First-principles data

| Formula | Theory | Remark | Binding energy of the free neutral atom to the sheet (positive if bound) [eV] |
|---|---|---|---|
| intralayer W interstitial in freestanding monolayer 2H-WS2 under 4% biaxial tensile strain | HSE06 | not checked against measurements | 3.26 |
| single B atom adsorbed on a suspended 2H-MoS2 monolayer | rev-vdW-DF2 | the same atoms are lower as another defect; not checked against measurements | 2.73 |
| intralayer interstitial Ti in free-standing monolayer WSe2 (2H phase) | HSE06 | the same atoms are lower as another defect; not checked against measurements | 0.94 |